{"compound": "Ba3Ca3As4P2", "space_group": "No. 189", "method": "r2SCAN+rVV10", "electron DOS effective mass [m0]": 0.85, "300 K effective density of conduction-band states N_C [cm^-3]": 2e+19, "splitting between the lowest and second-lowest conduction bands [eV]": 0.00, "hole effective mass [m0]": 0.72, "m_h* (DOS) [m0]": 1.1, "effective DOS N_v (T = 300 K) [cm^-3]": 3.1e+19}
{"compound": "Y2ScPd9", "space_group": "No. 123", "method": "r²SCAN", "volume [Å³ per atom]": 16.7}
{"compound": "Sc6Fe2In", "space_group": "No. 71", "method": "r²SCAN", "magnetic moment [Bohr magnetons per atom]": 0.15}
{"compound": "Ca3CuAg2", "space_group": "No. 62", "method": "r²SCAN", "bulk resistivity times mean free path along the axis where the product is largest [×10⁻¹⁶ Ω m²]": 62.4}
{"compound": "CaTaB4", "space_group": "No. 191", "method": "r²SCAN", "CIELAB lightness L*": 77, "CIELAB a*": -2, "b* (CIELAB color)": 13, "metric chroma C*_ab": 13}
{"compound": "V3Cr2", "space_group": "No. 139", "method": "r²SCAN", "local magnetic moment on Cr [μ_B]": 1.31}
{"compound": "Co2CrTe6", "space_group": "No. 146", "method": "r²SCAN", "Cr-site μ_spin magnitude (incl. SOC) [μ_B]": 2.98}
{"compound": "K5Pr4Si4O16F", "space_group": "I-4", "method": "r2SCAN shifted to the HSE06 gap", "long-wavelength index of refraction": 1.73, "ε_∞": 3.00, "589 nm refractive index": 1.75, "optical anisotropy Δn in the long-wavelength limit": 0.011, "birefringence Δn at 589 nm": 0.011, "Abbe value": 58}
{"compound": "YAg2Te3", "space_group": "No. 12", "method": "r2SCAN+rVV10", "density of states at the Fermi level [per eV per atom]": 0.44}
{"compound": "ZnMnInS4", "space_group": "Imma", "method": "HSE", "theoretical bandgap E_g for a single spin orientation [eV]": 2.61}
{"compound": "SrTa2F11", "space_group": "No. 72", "method": "r²SCAN", "magnetic moment [Bohr magnetons per atom]": 0.07}
{"compound": "C18H26N2O14S2", "space_group": "No. 2", "method": "r2SCAN+rVV10 shifted to the HSE06 gap", "direct optical absorption onset E_onset at 1 μm⁻¹ [eV]": 4.18, "theoretical absorption edge offset above E_g [eV]": 0.07, "direct optical absorption onset E_onset at 10 μm⁻¹ [eV]": 4.35, "α_direct at λ = 589 nm [per μm]": 0.00, "maximum theoretical PV efficiency for a 0.5-micrometer-thick absorber (direct absorption only) [%]": 0.0}